Simulation summary

Formula & System & Method & Remark & ΔE$_{ads}$ for the molecularly adsorbed state (negative = stable) [eV] \\
\hline
amorphous Si3N4 with 4.3 NH2 and 4.3 NH per nm² & HfCl4 adsorbed on a full inhibitor layer of acetylacetone (enol) (bound by Hacac + NH2* → C5H7O2* + NH3; 3.4 per nm²), less one molecule per cell,, 1.16 nm² cell & optB88-vdW//r2SCAN+rVV10 & not checked against measurements; one patch of a glass that a learned potential made; the slab has a lower form & -1.56 \\